r2SCAN+rVV10 gives the reaction TiCl4 → TiCl3* + Cl* (dissociative adsorption) on (110)-oriented Mo surface carrying 50% of a monolayer of O in threefold hollows with 2×1 ordering (periodic surface cell, 1.12 nm²) (remark: the saddle covers only a later part of the step) a ΔZPE‡ from the initial state of the path of 0.00 eV and a ZPE contribution to the saddle-point energy relative to the separated reactants of 0.01 eV.

r²SCAN gives an O atom (bonded to 2 In and 2 Ga; 3.95 Å from the defect) at an O vacancy (charge +2; the missing O was bonded to 3 In and 1 Ga; nearest metals In at 2.2 Å, Ga at 2.2 Å, In at 2.4 Å, In at 2.7 Å and Zn at 3.0 Å) in amorphous In-Ga-Zn oxide (In:Ga:Zn = 4:1:1) (remark: not checked against measurements; a learned potential made the glass; includes a lasting rearrangement of the glass; without the cell's charged background, about 0.2 eV higher per unit of positive charge; with the core hole its sign may differ) an initial-state chemical shift of the O 1s binding energy from its mean in the defect-free film of 0.70 eV and an O 1s BE shift (initial state only, same atom, defective minus pristine) of 0.35 eV.

r²SCAN predicts that the 12 O atoms (those within 4 Å of the defect) at an O vacancy holding one H (charge +1; as H on metal; the missing O was bonded to 2 In and 2 Zn; nearest metals In at 2.0 Å, Zn at 2.2 Å, Zn at 2.2 Å, In at 2.6 Å and Zn at 3.2 Å) in InGaZnO4 in the amorphous state (remark: not checked against measurements; a learned potential made the glass; without the cell's charged background, about 0.2 eV higher per unit of positive charge) has an average O 1s XPS binding-energy shift (initial-state approximation, referenced to the same atoms without the defect) of 0.19 eV.

ωB97M-V//ωB97X-D3(BJ) gives the gas-phase dissociative ionization e⁻ + Zn(tBu) → Zn + tBu⁺ + 2 e⁻ (remark: not checked against measurements; unsure, as CCSD(T) disagrees) a thermochemical threshold at 0 K of 6.82 eV.